Calculated properties

According to PBE, a V_Cl^{0} center (site 2 of 4) in potassium gold(III) chloride (KAuCl4) (space group P21/c) (relative to the pure elements, supercell of 24 atoms) has an E_f of 1.40 eV.